First-principles data

Crystal & System & Functional & Mean nearest-neighbour (NN) spacing [angstrom] & Minimum first-shell distance around Hf [angstrom] & Longest Hf bond length in the first coordination shell [angstrom] \\
\hline
NaCl-type HfC & (001)-plane biaxial strain: -2.4%, cell clamped out of plane & PBE & 2.268 & 2.268 & 2.324 \\